First-principles data

Q: What does AM05 give for Ir_Co (site 2 of 3) in Al5Ni4Co3Ti2 (P4mm, tetragonal) (with 16.7% iridium)?
A: The DOS within ~0.4 eV of E_F is 0.707 states/eV per atom.

Task: estimate the r2SCAN meta-GGA result for AlAg4Au (Cmmm, orthorhombic).
Answer: lattice constant a 3.921 angstrom, lattice constant b 12.76 angstrom, length of lattice vector c 4.048 angstrom, density 10.75 g cm⁻³, average nearest-neighbor distance ⟨d_NN⟩ 2.818 angstrom and shortest interatomic distance 2.818 angstrom

Task: estimate the DFT (PBEsol) result for Pt3HfMg2 (10-10) (P-3m1, trigonal) (t_film = 3.9 Å) (remark: doubtful).
Answer: DOS within ~0.2 eV of E_F 0.255 states/eV per atom

Q: What does rVV10 give for Bi substituting for Te in SnTe2 (C2/m) (1 in 16)?
A: The lattice constant a is 7.749 angstrom, the lattice constant b is 4.491 angstrom, the length of lattice vector c is 5.719 angstrom, the average of the 6 shortest interatomic distances from the doping site is 3.243 angstrom and the volumetric strain based on volume per atom is 1.074 %.

Q: What does HSE06 hybrid DFT give for Al2CuPtRu2 (0 1 0) (Cmmm, orthorhombic) (t_film = 12.6 Å)?
A: The electron work function is 5.03 eV.

Q: What does rMS-RPBEl give for a neutral He interstitial in K2FeO6I (Fm-3m) (40-atom cell) (remark: not the ground state)?
A: The calculated widest band gap in the vicinity of the Fermi level is 0.274 eV and the calculated electronic gap between occupied and empty levels is 0.274 eV.

Task: estimate the HSE06+D3(BJ) result for ZrSeHI (R3m, rhombohedral).
Answer: calculated minimum vertical band gap 2.652 eV

Task: estimate the DFT (PBEsol) result for the (010) surface of Ag2Cu2TeO6 (C2/m) (4.4 Å film) (remark: not the ground state).
Answer: magnetization M 0.17 μ_B/atom

Q: What does PET-OMat-S (machine-learned potential) give for Nb5WPtAl (Pmm2)?
A: The shear sound speed (polycrystalline) is 2.607 km s⁻¹ and the Debye temperature Θ_D from the average sound velocity is 336.2 K.

Task: estimate the r2SCAN meta-GGA result for Ag substituting for Ir in Mg3Y3Ir2Al (P31m) (1 in 6).
Answer: substitution energy 0.90 eV

Q: What does PET-OMAD-S (machine-learned potential) give for AgAu2SrGe (Imm2, orthorhombic)?
A: The formation energy is -0.43 eV atom⁻¹.

Task: estimate the rev-vdW-DF2 result for Sb_Bi in Bi3Ba (Pm-3m, cubic) (1 out of 24) (remark: doubtful: it includes the strain energy of another functional's geometry).
Answer: substitution energy 0.05 eV

Q: What does WC give for the (11-20) surface of Al4PAs3 (P3m1) (7.9 Å film)?
A: The calculated electronic band gap is 1.74 eV.

Q: What does r2SCAN meta-GGA give for AuMn4SiC2 (P-6m2, hexagonal)?
A: The lattice constant a is 2.907 angstrom and the length of lattice vector c is 12.42 angstrom.

Q: What does HSE06 hybrid DFT give for O_i^0 in NiMnCa3O6 (R-3c, rhombohedral) (vs. pure elements, 44 atoms/cell) (remark: not the ground state; doubtful: it includes the strain energy of another functional's geometry)?
A: The defect formation enthalpy ΔH_f is 1.58 eV.

Q: What does HSE06 hybrid DFT give for Bi_Ge (9-fold site) in Pt5Ta4Ge5 (P1, triclinic) (1 out of 10)?
A: The calculated widest band gap in the vicinity of the Fermi level is 1.571 eV and the calculated electronic gap between occupied and empty levels is 0.000 eV.